Computed values

compound	symmetry	system	functional	remark	result
MgRhIn2	Cmcm	-	DFT (PBEsol)	-	wavenumber of the lowest-lying optical phonon at the Brillouin zone centre (negative if imaginary) 70.42 cm⁻¹
Zr₂VCN₂	Imm2	-	r2SCAN meta-GGA	-	density of states N(E) averaged over approximately E_F ± 0.2 eV 0.488 states/eV per atom
CsTiSeS₂(110)	P-1	13.7 Å slab	DFT-LDA	-	calculated direct band gap 0.364 eV
CaScSe2	R-3m	(10-10) surface, 3.4 Å film	r²SCAN+SOC	-	density of states N(E) averaged over approximately E_F ± 0.2 eV 0.764 states/eV per atom
Ru3Pt2Ni	P3m1	(11-20) surface, 8.1 Å film	HISS	-	workfunction 4.8 eV
K₂LaReN₄(100)	I-4	12.1 Å slab	r²SCAN+SOC	-	calculated direct band gap 2.550 eV
Ti₂Rh₃	-	film with its surfaces parallel to the (001) planes, with a thickness of about 8 Å	r²SCAN+SOC	-	workfunction 4.3 eV
MgInBi	F-43m	-	HSE06 hybrid DFT	doubtful: the gap is so narrow that the bands may be crossed or inverted	calculated direct band gap 0.020 eV
Mg8S6TeSe	I-42m	-	HSE06 hybrid DFT	-	ΔH_f -1.4 eV atom⁻¹
L10 VRh	-	silver-for-vanadium substitution, 1 of 16 replaced	DFT-LDA	doubtful: it includes the strain energy of another functional's geometry	substitution energy E_sub 1.3 eV
HfZrCN	P3m1	(11-20) surface, 8.0 Å film	r2SCAN meta-GGA	-	E_surf 3.0 J/m^2
Pb₃ZnSTe₃(110)	Amm2	10.3 Å slab	r2SCAN meta-GGA	-	ionization energy 4.9 eV